When the Mo (100)/single-layer GaSe junction is calculated with r2SCAN+rVV10 (remark: the sheet didn't stay whole), the work per unit area to rigidly separate the interface is 4.780 J m-2, the sheet-to-surface distance is 1.744 Å, the WF of the contact is 3.909 eV and the change in E$_{vac}$ after adding the 2D layer is 1.149 eV.